First-principles data

BiIn3Se in No. 11 by r2SCAN+rVV10 → states at the Fermi level per eV per atom of its element (In 5s) 0.006, states at the Fermi level per eV per atom of its element (In 5p) 0.005, states at the Fermi level per eV per atom of its element (Bi 6s) 0.001, states at the Fermi level per eV per atom of its element (Bi 6p) 0.021, states at the Fermi level per eV per atom of its element (Se 4p) 0.006
MnCuS4 in No. 14 by DFT-r2SCAN → states at the Fermi level per eV per atom of its element (Cu 3d) 0.40, states at the Fermi level per eV per atom of its element (Mn 3d) 0.22, states at the Fermi level per eV per atom of its element (S 3p) 0.26
GaPt2MgSr in No. 119 by DFT-r2SCAN → states at the Fermi level per eV per atom of its element (Sr 4d) 0.36, states at the Fermi level per eV per atom of its element (Pt 5d) 0.23, states at the Fermi level per eV per atom of its element (Ga 4s) 0.079, states at the Fermi level per eV per atom of its element (Ga 4p) 0.58
ZnAuLaSr in No. 99 by DFT-r2SCAN → states at the Fermi level per eV per atom of its element (Sr 4d) 0.69, states at the Fermi level per eV per atom of its element (La 5d) 0.88, states at the Fermi level per eV per atom of its element (La 4f) 0.12, states at the Fermi level per eV per atom of its element (Au 5d) 0.060, states at the Fermi level per eV per atom of its element (Zn 3d) 0.009